Calculated properties

BiZnPTe (space group R-3m) by MACE-MPA-0 (machine-learned potential) (remark: doubtful: it includes the strain energy of another functional's geometry) -> formation energy -0.1 eV/atom
Ca2LuPt7P3 (space group I-4m2) by MACE-MPA-0 (machine-learned potential) -> formation energy -1.1 eV/atom
Sc3Zr3MnSb2 (space group P-62m, No. 189) by PET-OMat-S (machine-learned potential) -> formation energy -0.5 eV/atom
Ge2PbCl7F (space group Cm, No. 8) by rev-vdW-DF2 -> formation energy -1.2 eV/atom
Cd5HgS3Se3 (space group P3m1, No. 156) by PBEsol+D3(BJ) (remark: doubtful: it includes the strain energy of another functional's geometry) -> formation energy -0.5 eV/atom
HfZrSn2As2 (space group P4mm) by OFR2 -> formation energy -0.6 eV/atom
WPt5Pd2 (space group Fmmm, No. 69) by MACE-MPA-0 (machine-learned potential) -> formation energy -0.2 eV/atom
Sr4CuAuBi2 (space group P4/mmm, No. 123) by DFT-PBEsol -> formation energy -0.7 eV/atom
LaPt5As (space group P4/mmm, No. 123) by LAK (remark: doubtful: it includes the strain energy of another functional's geometry) -> formation energy -0.7 eV/atom
La2Pd2Cu (space group C2/m, No. 12) by DFT-PBEsol -> formation energy -0.6 eV/atom
Ir2AgPt3Ni2Al8 (space group Amm2, No. 38) by hybrid DFT (HSE06) (remark: doubtful: it includes the strain energy of another functional's geometry) -> formation energy -0.9 eV/atom
Zr3Pd4As4 (space group I-42m, No. 121) by DFT (r2SCAN) -> formation energy -0.8 eV/atom
BaAg2PbSi (space group I4mm, No. 107) by PET-OMat-S (machine-learned potential) -> formation energy -0.2 eV/atom
SrGe3Te4 (space group Pm, No. 6) by hybrid DFT (HSE06) -> formation energy -0.5 eV/atom
Y2Ag5Si2 (space group P4/mmm, No. 123) by vdW-DF-cx -> formation energy -0.3 eV/atom
Ni3Pd2CuSn2 (space group Pm, No. 6) by WC (remark: doubtful: it includes the strain energy of another functional's geometry) -> formation energy -0.2 eV/atom
MgBeHg4Se6 (space group P3m1, No. 156) by DFT-PBEsol -> formation energy -0.4 eV/atom
Ag12Al5Sn (space group P-62m) by MACE-MPA-0 (machine-learned potential) -> formation energy -0.1 eV/atom
GeSi4C5 (space group Cm, No. 8) by rev-vdW-DF2 (remark: doubtful: it includes the strain energy of another functional's geometry) -> formation energy -0.2 eV/atom
CsSrBi (space group P4/nmm, No. 129) by PBEsol+D3(BJ) -> formation energy -0.8 eV/atom
Cu6In2BiSb (space group P-6m2) by DFT-PBEsol -> formation energy 0.2 eV/atom
InBi3STe5 (space group Cm, No. 8) by optB88-vdW -> formation energy -0.3 eV/atom
CdRu2P (space group Cmcm, No. 63) by MACE-MPA-0 (machine-learned potential) (remark: doubtful: it relaxed to a cell whose proportions differ from the given one's by over 8%) -> formation energy -0.3 eV/atom
Ti3Co3Al2 (space group R32, No. 155) by DFT-PBEsol -> formation energy -0.4 eV/atom